Simulation summary

Q: What does MACE-MPA-0 (machine-learned potential) give for HfNb3O8 (No. 71) ((010)-plane biaxial strain: +1.2%)?
A: The volume per atom is 12.6 Å³/atom.

Task: estimate the rVV10 result for BN (P63/mmc).
Answer: formation energy per atom -1.32 eV/atom
As measured, it has a formation enthalpy of -254.4 kJ/mol (hexagonal, 298 K).